compound & space group & case & functional & remark & result & lab value \\
\hline
Ca2SnS4 & Ama2 & neutral Sn vacancy, 28-atom cell & DD-r2SCANH+SOC & - & calculated largest energy gap near the Fermi level 2.804 eV; calculated ε(lowest unoccupied) − ε(highest occupied) 2.804 eV & undoped Ca2SnS4 (orthorhombic): band gap = 2.32 eV \\
Mn2Ga2AlIn & Amm2 & - & MACE-MPA-0 (machine-learned potential) & - & bulk modulus B 75 GPa & - \\
A15 Cr3Ir & - & - & DFT (PBEsol) & - & mean density of states in a window of roughly ±0.4 eV centred on EF 1.350 states/eV per atom & - \\
BaTiBi3 & No. 194 & (10-10) face, slab thickness = 6.5 Å & DFT (r2SCAN) & - & electron work function 3.81 eV & - \\
ScAgZrSe4 & No. 74 & aluminum atom occupying a scandium lattice site, 1 out of 4 & SevenNet-0 (machine-learned potential) & - & energy of substitution 2.15 eV & - \\
pentatantalum trisilicide & No. 69 & palladium atom occupying a silicon lattice site (9-fold site), 1 out of 12 & optB86b-vdW & - & mean density of states in a window of roughly ±0.4 eV centred on EF 0.340 states/eV per atom & - \\
HfHgGa2 & No. 12 & - & DFT (r2SCAN) & - & calculated energy band gap 0.00 eV & - \\
Zr5Al3 & No. 140 & (101) face, slab thickness = 4.8 Å & DFT (PBEsol) & - & surface energy γ 1.78 J/m² & - \\
BaSr2Te3 & No. 15 & - & DFT (r2SCAN) & - & hole effective mass mh* harmonically averaged over directions 0.401 m0; modulus of rigidity (Hill average) 20.51 GPa; aggregate Young's modulus Y (VRH) 51.03 GPa; ν (Hill average) 0.244; longitudinal sound speed in the polycrystalline material 3.540 km/s; speed of sound (shear waves, polycrystal) 2.060 km/s & - \\
ZrSnTe3S & - & nanosheet & MS-B86bl & doubtful & electron work function 5.10 eV & - \\
UReB3 & No. 194 & lanthanum atom occupying a uranium lattice site, 1 out of 6 & hybrid DFT (HSE06) & - & mean density of states in a window of roughly ±0.4 eV centred on EF 0.242 states/eV per atom & - \\
ScGeBiTe4 & No. 160 & - & optB88-vdW & - & calculated direct gap Eg,dir 0.798 eV & - \\
ScZr3Ru4 & No. 166 & (10-10) face, slab thickness = 5.3 Å & DFT (r2SCAN) & - & average nearest-neighbor distance ⟨dNN⟩ 2.580 Å; z_max − z_min of the slab's atomic positions 3.776 Å; min. internuclear distance 2.529 Å & - \\
Rb2AgFeF6 & No. 225 & mercury atom occupying a silver lattice site, 1 out of 4 & DFT (r2SCAN) & not the ground state; doubtful & total magnetization of the cell 19 μ_B & - \\
SrMg2Rh & No. 63 & (001) face, slab thickness = 12.0 Å & SOGGA & - & mean density of states in a window of roughly ±0.2 eV centred on EF 0.448 states/eV per atom & - \\
UMoC2 & No. 62 & tungsten atom occupying a molybdenum lattice site, x_W = 25% & DFT (r2SCAN) & - & mean density of states in a window of roughly ±0.4 eV centred on EF 0.936 states/eV per atom & - \\
Au4Ag3CdIn & No. 8 & - & DFT (PBEsol) & - & bulk modulus B 129 GPa & - \\
W4Rh5Zn & P4/mmm & (110) surface, 5.8 Å film & DFT (PBEsol) & - & surface energy γ 3.23 J/m² & - \\
Ag2SiSTe2 & No. 36 & - & hybrid DFT (HSE06) & - & cell volume per atom 27.1 Å3/atom & - \\
Si5C & No. 10 & arsenic atom occupying a silicon lattice site (site 3 of 5), 1 out of 20 & r2SCAN+SOC & - & mean density of states in a window of roughly ±0.4 eV centred on EF 0.104 states/eV per atom & - \\
PdAg4Sn & - & (100) slab, slab thickness of about 9 Å, surface indexed in the ordered cell & DFT (PBEsol) & doubtful & mean density of states in a window of roughly ±0.2 eV centred on EF 0.239 states/eV per atom & - \\
Ba2CuGe2O7 & P-421m & (100) surface, 4.2 Å film & DFT (PBEsol) & - & maximum site-projected spin moment 0.521 μ_B & - \\
Mg3Ir2Ag & - & (110) film, about 11 Å thick (on the ordered crystal's own axes), with Cu for the outermost Ag & hybrid DFT (HSE06) & - & calculated energy band gap 0.00 eV & - \\
La2Ir3CuAl4 & No. 21 & gallium atom occupying an aluminum lattice site (site 2 of 3), 1 out of 12 & optB88-vdW & - & mean density of states in a window of roughly ±0.4 eV centred on EF 0.624 states/eV per atom & - \\
TiPt3S8 & P-3m1 & neutral Ti vacancy, 48-atom cell & r2SCAN+D3(BJ) & - & average nearest-neighbor outward relaxation at the defect site 0.006 Å; maximum atomic displacement in the host lattice 0.196 Å & - \\
Nb3Mo4 & No. 148 & tantalum atom occupying a niobium lattice site, 1 out of 12 & r2SCAN+SOC & - & mean density of states in a window of roughly ±0.4 eV centred on EF 0.595 states/eV per atom & - \\
CuNiIrS4 & No. 74 & - & r2SCAN+SOC & - & mean density of states in a window of roughly ±0.4 eV centred on EF 0.458 states/eV per atom & - \\
Sr4SnO6 & No. 167 & bismuth atom occupying a tin lattice site, 1 out of 4 & PBE0 & - & calculated largest energy gap near the Fermi level 1.943 eV; calculated ε(lowest unoccupied) − ε(highest occupied) 1.852 eV; total magnetization of the cell 1 μ_B; maximum site-projected spin moment 0.154 μ_B & - \\
ScTiNi & No. 62 & zirconium atom occupying a scandium lattice site, 1 out of 8 & vdW-DF-cx & - & mean density of states in a window of roughly ±0.4 eV centred on EF 0.863 states/eV per atom & - \\
BaGa4O7 & No. 176 & - & DFT (r2SCAN) & - & hole effective mass mh* harmonically averaged over directions 1.639 m0; modulus of rigidity (Hill average) 70.52 GPa; aggregate Young's modulus Y (VRH) 182.9 GPa; elastic tensor component C11 250.3 GPa; elastic tensor component C12 120.5 GPa; elastic tensor component C13 82.89 GPa & - \\
PtAgCu5Al & R3m & Li substituting for Ag, 1 in 4 & DFT (r2SCAN) & - & energy of substitution -0.84 eV & - \\
NiMoF6 & No. 148 & neutral hydrogen interstitial, 32-atom host supercell & DFT (PBEsol) & doubtful: the result may have an error that comes from the set-up or the analysis & maximum site-projected spin moment 1.515 μ_B & - \\